DFT results

Q: What does r²SCAN+D3(BJ) give for ordered Bi2S1.5Te1.5 (Cm) (+1.5% biaxial strain in the (0001) plane)?
A: The first-shell Te bond distance (max.) is 3.035 Å and the lattice strain perpendicular to the (0001) planes is -1.667 %.

Task: estimate the r²SCAN+SOC result for Rh2Zn3Pt3 (C222).
Answer: density of electronic states g(E) within roughly 0.2 eV on either side of the Fermi level 0.731 states/eV per atom